* ordered Zr₀.₂₅Ti₀.₇₅N in Cmmm, orthorhombic, +2% uniaxial strain along [100]: PBE N(E) within ~0.4 eV of EF 0.417 states/eV per atom, strain-induced change in total energy 4.895 meV atom⁻¹, uniaxial stress (tension positive) 7.617 GPa